Simulation summary

Task: estimate the rev-vdW-DF2 result for Ru(chd)(CO)3 adsorbed on Al-terminated RuAl(100) precovered with 1.2 chd per nm² (1.61 nm² cell, chd: 1,3-cyclohexadiene).
Answer: shortest bond from adsorbate C to surface Al 2.06 Å, shortest bond from adsorbate O to surface Al 1.93 Å, longest Ru-C bond length within the adsorbate 2.25 Å, longest C-C bond length within the adsorbate 1.53 Å and longest C-O bond length within the adsorbate 1.29 Å

Q: What does rev-vdW-DF2 give for CH2CCHCHCHCHCC adsorbed on Al/Cu-terminated θ-CuAl2(101)?
A: The shortest bond from adsorbate C to surface Al is 2.00 Å, the shortest bond from adsorbate C to surface Cu is 2.06 Å and the longest C-C bond length within the adsorbate is 1.51 Å.